DFT results

According to DFT-LDA, the (11-20) surface of In4NAs3 (space group R3m) (6.1 Å film) has a surface energy σ of 0.57 J m⁻².
At the PW91 level, the (100) face of H1 In1 O2 (space group Pmn2₁, no. 31) (t_film = 10.0 Å) (remark: doubtful: it includes the strain energy of another functional's geometry) shows a surface energy σ of 1.20 J m⁻².
At the DFT (PBE) level, the (101) face of Ge2 La1 Mn2 (space group I4/mmm, no. 139) (t_film = 7.6 Å) shows a surface energy σ of 1.30 J m⁻².
At the SevenNet-l3i5 (machine-learned potential) level, the (100) face of ordered Hg₀.₂Zn₀.₈Se₀.₈Te₀.₂ (space group Imm2, no. 44) (t_film = 6.3 Å) shows a surface energy σ of 0.29 J m⁻².
According to r2SCAN meta-GGA, the (001) surface of HfZrN2 (space group Pmmn) (11.0 Å film) (remark: doubtful: it includes the strain energy of another functional's geometry) has a surface energy σ of 2.17 J m⁻².
According to revPBE+D3(BJ), the (11-20) face of alpha-alane (AlH₃) (t_film = 9.0 Å) (remark: doubtful: it includes the strain energy of another functional's geometry) has a surface energy σ of 0.84 J m⁻².
At the DFT-LDA level, the (001) face of rock-salt ScN (t_film = 20.3 Å) shows a surface energy σ of 1.51 J m⁻².
Experimentally, GaAs (F-43m) has a surface energy of 0.76 J/m² ((110) face, fracture surface energy). At the PET-OMAD-S+D3(BJ) (machine-learned potential) level, the (110) face of SC16 GaAs (t_film = 7.3 Å) (remark: doubtful: the cells may differ in a second way, such as a distortion that only some of them made, so their differences needn't come from the stated change) shows a surface energy σ of 0.95 J m⁻².
At the DFT (PBE) level, the (001) face of In2 Ni3 Sb2 (space group C2/m, no. 12) (t_film = 15.4 Å) shows a surface energy σ of 0.83 J m⁻².
At the r2SCAN meta-GGA level, the (11-20) surface of Ga2SbBi (space group R3m) (6.7 Å film) shows a surface energy σ of 0.49 J m⁻².
According to DFT (PBEsol), the (10-10) face of Al3 Co1 Ni2 (space group P-3m1, no. 164) (t_film = 7.0 Å) has a surface energy σ of 2.21 J m⁻².
According to revPBE, the (10-10) face of Al2 N1 P1 (space group R-3m, no. 166) (t_film = 4.6 Å) (remark: doubtful: it includes the strain energy of another functional's geometry) has a surface energy σ of 0.34 J m⁻².